fragmentation of Si(CH3)3(OC(CH3)(CHC(CH3)(O))) adsorbed on Ir(111) into the surface species Si(CH3)3 and 2,4-pentanedionate, acac: acetylacetonate | harmonic transition-state theory on optB88-vdW//rev-vdW-DF2 (remark: the same calculation in rev-vdW-DF2 missed its lab check on barriers) | log10(k_f/s⁻¹) at 200 °C -1.1 | log10(k_f/s⁻¹) at 300 °C 1.4 | log10(k_f/s⁻¹) at 400 °C 3.1 | log10(k_rev/s⁻¹) at 300 °C, per site at unit coverages 1.1 | reactive sticking coefficient at 300 °C (log10) -0.4
surface step cyclo[C(CH2)CHCHCHCH]* → cyclo[C(CH)CHCHCHCH]* + H* on the Ni-terminated δ-Ni2Si(100) surface, axes b < a < c | harmonic transition-state theory on r2SCAN+rVV10//rev-vdW-DF2 (remark: the same calculation in rev-vdW-DF2 missed its lab check on barriers) | log10(k_f/s⁻¹) at 200 °C 1.1 | log10(k_f/s⁻¹) at 300 °C 3.2 | log10(k_f/s⁻¹) at 400 °C 4.7 | log10(k_rev/s⁻¹) at 300 °C, per site at unit coverages 7.5 | reactive sticking coefficient at 300 °C (log10) 0.0
SiI3_ads → SiI2_ads + I_ads on silicon-terminated TiSi2(111) with the C54 structure | harmonic transition-state theory on rev-vdW-DF2 (remark: this method missed its lab check on barriers) | log10(k_f/s⁻¹) at 200 °C 11.5 | log10(k_f/s⁻¹) at 300 °C 11.7 | log10(k_f/s⁻¹) at 400 °C 11.8 | log10(k_rev/s⁻¹) at 300 °C, per site at unit coverages 9.7
the reaction Mo((CH3)3CN)2(N(CH3)2)2* → Mo((CH3)3CN)(N(CH3)2)2* + (CH3)3CN* on Mo(111) | harmonic transition-state theory on optB88-vdW//rev-vdW-DF2 (remark: the same calculation in rev-vdW-DF2 missed its lab check on barriers) | log10(k_f/s⁻¹) at 200 °C 11.5 | log10(k_f/s⁻¹) at 300 °C 11.8 | log10(k_f/s⁻¹) at 400 °C 11.9 | log10(k_rev/s⁻¹) at 300 °C, per site at unit coverages -5.4 | reactive sticking coefficient at 300 °C (log10) 0.0
the reaction cyclo[CCHCHCHCH]* → cyclo[CCCHCHCH]* + H* on Ni/Si-terminated NiSi(111) precovered with 13.0 Si per nm², 1.16 nm² cell | harmonic transition-state theory on r2SCAN+rVV10//rev-vdW-DF2 (remark: the same calculation in rev-vdW-DF2 missed its lab check on clean surfaces' barriers) | log10(k_f/s⁻¹) at 200 °C 1.6 | log10(k_f/s⁻¹) at 300 °C 3.6 | log10(k_f/s⁻¹) at 400 °C 5.1 | log10(k_rev/s⁻¹) at 300 °C, per site at unit coverages -2.0
the reaction Al(CH3CH(CH2)CH3)F2* → AlF2* + CH3CH(CH2)CH3* on Al-terminated Al3Ti(110) | harmonic transition-state theory on optB88-vdW//rev-vdW-DF2 (remark: the same calculation in rev-vdW-DF2 missed its lab check on barriers; an earlier saddle may be higher; no saddle was found on the path) | log10(k_f/s⁻¹) at 200 °C 7.8 | log10(k_f/s⁻¹) at 300 °C 8.9 | log10(k_f/s⁻¹) at 400 °C 9.7 | log10(k_rev/s⁻¹) at 300 °C, per site at unit coverages 13.0 | reactive sticking coefficient at 300 °C (log10) 0.0
cleavage of hydrogen from surface-bound CH3CH2C, with CH3CHC and H both staying adsorbed, on Mo3Si(110) terminated by silicon | harmonic transition-state theory on rev-vdW-DF2 (remark: this method missed its lab check on barriers) | log10(k_f/s⁻¹) at 200 °C 8.3 | log10(k_f/s⁻¹) at 300 °C 9.0 | log10(k_f/s⁻¹) at 400 °C 9.5 | log10(k_rev/s⁻¹) at 300 °C, per site at unit coverages 10.6
reaction Ru(chd)(CO)* → Ru(chd)* + CO* on Ru(10-11), chd: 1,3-cyclohexadiene | harmonic transition-state theory on r2SCAN+rVV10//rev-vdW-DF2 (remark: the same calculation in rev-vdW-DF2 missed its lab check on barriers; the barrier may be far too high, as the path may not begin at the reactant's lowest pose) | log10(k_f/s⁻¹) at 200 °C 2.5 | log10(k_f/s⁻¹) at 300 °C 4.5 | log10(k_f/s⁻¹) at 400 °C 6.0 | log10(k_rev/s⁻¹) at 300 °C, per site at unit coverages 6.4